Calculated properties

Calculations on Al2Ho3 (space group P42/mnm) with GGA-PBE (remark: 4f moments left out) yield a magnetic moment of 0.00 μB/atom. With r²SCAN, we obtain for LiSiZn (space group P-6m2) a magnetic moment of 0.00 μB/atom. Calculations on Cs5GdO3Te (space group Cm) with GGA-PBE yield a magnetic moment of 0.70 μB/atom. With r2SCAN+U, we obtain for Bi2NiO6Ti (space group Pc) a magnetic moment of 0.00 μB/atom. Calculations on B11Be3C2 (space group Cm) with r²SCAN yield a magnetic moment of 0.00 μB/atom. Calculations on HgK2Pb (space group Cmcm) with r²SCAN yield a magnetic moment of 0.00 μB/atom. Calculations on Ta5V16Zr3 (space group P3m1) with r²SCAN (remark: the magnetic order is undecided) yield a magnetic moment of 0.01 μB/atom. With GGA-PBE, we obtain for Be3Cd2P10Si5 (space group C2) a magnetic moment of 0.00 μB/atom.